DFT results

Ag3Mg2SbO6 in R-3c by r2SCAN -> bulk modulus B 123 GPa
CsSn6Te8 in Immm, (100) surface plane by r2SCAN+rVV10 -> surface formation energy 0.26 J/m²
Rb2Na3InO4 in Pnnm by HSE06+D3 -> ΔH_f -1.51 eV atom⁻¹
Lu2UO6 in Immm by Boltzmann equation in r2SCAN -> coherence fraction κ_C/(κ_P + κ_C) at 300 K from r2SCAN BTE calculations 9.00 %, max/min LTC anisotropy at 300 K (DFT-r2SCAN + BTE) 1.04, κ_lat along the lowest-conductivity axis (T = 300 K, r²SCAN) 8.13 W m-1 K-1, mean ratio of phonon line width to phonon frequency at 300 K (DFT-BTE, r2SCAN) 3.10 %, isotropic average of the lattice thermal conductivity tensor at 300 K (Boltzmann transport, r2SCAN meta-GGA) 8.25 W m-1 K-1